Q: What does transition-state theory on optB88-vdW//r2SCAN+rVV10 give for tetrakis(dimethylamido)hafnium adsorbed on a full inhibitor layer of acetic acid (bound by AcOH + OH* → C2H3O2* + H2O; 3.4 per nm²) on amorphous SiO2 film surface with an areal OH density of 4.1/nm² (1.45 nm² of surface per supercell) (remark: not checked against measurements; one patch of a glass that a learned potential made; the slab has a lower form; with estimated vibrations)?
A: The Arrhenius activation energy of molecular desorption at 250 °C is 1.15 eV, the 150 °C rate constant for desorption as the intact molecule, as log10(k/s⁻¹) is 8.5, the 250 °C rate constant for desorption as the intact molecule, as log10(k/s⁻¹) is 11.2 and the 350 °C rate constant for desorption as the intact molecule, as log10(k/s⁻¹) is 12.9.